Simulation summary

isolated Rh(ads) at step B (triangular microfacet) of Al(111) / r²SCAN+rVV10 (remark: the adatom is metastable, as it's lower once it enters or rearranges the surface) / first-neighbor distance to Al at the foot of the step: 2.29 Å / absolute value of the Hirshfeld magnetic moment at the step's foot: 0.00 μB